[DFT-PBEsol] TiGeO₄ (I4₁/amd, tetragonal) (remark: doubtful): mean electron effective mass = 2.58 electron masses
[mBEEF] Na2TaNbO6 (Imm2): mean electron effective mass = 0.49 electron masses
[LAK] MgBi2O4 (C2/m), at 4.5 GPa: mean electron effective mass = 0.69 electron masses
[hybrid DFT (HSE06)] CdNa₄As₂ (R-3m, rhombohedral), (0001) biaxial strain, ε = -1.2%: mean electron effective mass = 0.17 electron masses
[MS2] B₅PAs₂Sb₂ (Imm2, orthorhombic): mean electron effective mass = 0.38 electron masses
[DFT (r2SCAN)] Sr3Sb2O8 (R-3m): mean electron effective mass = 0.40 electron masses
[GLLB-SC] Zn3STe2 (P3m1), +1% uniaxial strain along [1-100]: mean electron effective mass = 0.15 electron masses
[AM05] MgHg2ZnTe4 (Pmm2): mean electron effective mass = 0.06 electron masses
[DFT-PBEsol] MgCd₃S₂Te₂ (Pmm2, orthorhombic): mean electron effective mass = 0.10 electron masses
[r2SCAN+D3(BJ)] C4H12Si (Pnma), at 2 GPa: mean electron effective mass = 0.58 electron masses
[MVS] N (P42/mnm), at 2 GPa: mean electron effective mass = 1.05 electron masses
[SCAN+rVV10] K₂Ba₂SbBi (P4mm, tetragonal): mean electron effective mass = 0.25 electron masses
[TASK] KCsPH₅ (Cm, monoclinic) (remark: doubtful): mean electron effective mass = 2.56 electron masses
[DFT (LDA)] Bi₂Sr₃O₈ (R-3m, rhombohedral): mean electron effective mass = 0.28 electron masses
[DFT-PBEsol] θ-Al₂O₃, shear strain of +3.38% between the [100] and [010] directions (remark: doubtful: the differences between the cells may be largely numerical noise or rounding): mean electron effective mass = 0.37 electron masses
[DFT (r2SCAN)] YBr₃ (R-3, rhombohedral): mean electron effective mass = 1.90 electron masses
[DFT-PBEsol] Ga₂BN₃ (Imm2, orthorhombic): mean electron effective mass = 0.29 electron masses
[DFT-PBEsol] Yb₂O₂S (P-3m1, trigonal), 3 GPa (remark: doubtful): mean electron effective mass = 0.63 electron masses
[hybrid DFT (HSE06)] SrCu2O2 (I41/amd), +1% biaxial strain in the (100) plane: mean electron effective mass = 0.36 electron masses
[hybrid DFT (HSE06)] Al₅PSb₄ (R3m, rhombohedral), (0001) biaxial strain, ε = +1%: mean electron effective mass = 0.17 electron masses
[optB86b-vdW] ZrSn₂SSe₅ (P3m1, trigonal): mean electron effective mass = 0.43 electron masses
[rSCAN] BiLaRb₂S₄ (P2/m, monoclinic), 1 GPa: mean electron effective mass = 0.42 electron masses
[r2SCAN+D3(BJ)-ATM] C18H12N4 (P-1), at 0.5 GPa: mean electron effective mass = 1.20 electron masses
[LAK] InAuS₂ (P4₂/m, tetragonal), +1% biaxial strain in (001), no Poisson relaxation: mean electron effective mass = 1.21 electron masses
[MVS] Al₂RuTi (F-43m, cubic), (111) biaxial strain, ε = +1.5%: mean electron effective mass = 0.47 electron masses
[LMBJ] MnLaSbO₆ (P312, trigonal), 9 GPa: mean electron effective mass = 2.27 electron masses
[rVV10] C₁₀H₁₂O₈ (P-1, triclinic), 2 GPa (remark: doubtful): mean electron effective mass = 4.54 electron masses
[DFT (r2SCAN)] SnInZnN₃ (Cc, monoclinic): mean electron effective mass = 0.04 electron masses
[HSE06+D3] Sb₄TeSe₃I₄ (P3m1, trigonal): mean electron effective mass = 0.85 electron masses
[hybrid DFT (HSE06)] YGaH4F2 (I4/mmm): mean electron effective mass = 0.83 electron masses
[hybrid DFT (HSE06)] Hg₂Pb₂S₃Te (Amm2, orthorhombic) (remark: doubtful): mean electron effective mass = 0.35 electron masses
[HSE06+D3] Sb₄SeSTe₄ (Pm, monoclinic): mean electron effective mass = 0.24 electron masses